According to r2SCAN-D4//ωB97X-D3(BJ), the gas-phase dissociative electron attachment e⁻ + GeMe3(SiMe3) → GeMe3⁻ + SiMe3 (remark: not checked against measurements) has a thermochemical threshold energy at 0 K of 1.89 eV.

At the PBE0-D3(BJ)//ωB97X-D3(BJ) level, the gas-phase ion-pair formation e⁻ + Et2S2 → CH3CH2SSCH2CH2⁺ (rearranged) + H⁻ + e⁻ (parent molecule: diethyl disulfide) (remark: not checked against measurements) shows a thermochemical threshold energy at 0 K of 9.77 eV.

At the PBE0-D3(BJ)//ωB97X-D3(BJ) level, the gas-phase dissociative ionization e⁻ + MoCl3(NCMe) → MoCl3⁺ + MeCN + 2 e⁻ (NCMe: acetonitrile) (remark: not checked against measurements) shows a thermochemical threshold energy at 0 K of 9.79 eV.

At the PBE0-D3(BJ)//ωB97X-D3(BJ) level, the gas-phase dissociative electron attachment e⁻ + GeMe3 → GeMe2 + CH3⁻ (remark: not checked against measurements; a structure keeps a stray imaginary mode) shows a thermochemical threshold energy at 0 K of 2.20 eV.